Simulation summary

antifluorite magnesium methanide, Ga_i center
functional: the study of a defect in DD-RSH-CAM (with r2SCAN's lattice and size correction)
DD-RSH-CAM energy separation between the deepest defect level and the nearer of the VBM and CBM: 0.67 eV